According to LDA, Mg2GeSiN4 [Pc] has a theoretical largest E_g near the Fermi energy of 3.218 eV and a theoretical HOMO-LUMO energy gap ΔE_HL of 3.218 eV.

At the GGA-PBEsol level, the (100) BeLiAs surface [P4/nmm] (3.7 Å film) shows a mean nearest-neighbour distance of 2.293 angstrom, a vertical distance between the film's topmost and bottommost nuclei of 1.873 angstrom and a shortest interatomic distance of 2.209 angstrom.